## Hf4SSeTe6, sheet
DFT (LDA) results
density of states within about 0.2 eV of the Fermi level: 0.216 states/eV per atom